Computed values

[r²SCAN] InTi6Sb2 [P-62m]: CIELAB lightness L* = 75, a* value = 2, CIELAB b* = -3, colour coordinate C* (CIELAB) = 4
[r²SCAN+rVV10] Sb3Se4 [C2/m]: 400–700 nm absorption cross section per volume of a sphere in water in the small-particle limit = 8.3 μm²/μm³, 700–1350 nm absorption cross section per volume of a sphere in water in the small-particle limit = 1.5 μm²/μm³
[r²SCAN] Al3MgSc4 [P4/mmm]: formation enthalpy = -0.39 eV per atom
[r²SCAN+rVV10] PaFr2Br6 [Fm-3m]: saturation magnetization = 0.034 T